Compound  Space group  Functional  Remark  Calculated bandgap [eV]  measured
MnMgTe2  P-4m2, #115  HSE06  -  3.23  -
PrRbO2  R-3m, #166  HSE06  4f levels left out  4.79  -
FeSb3C8N8H20F24  P1  HSE06+D3  -  3.92  -
Sr2Si5N8  Pmn21  HSE06  -  4.47  optical gap 4.4 eV (approximate, reflection spectrum)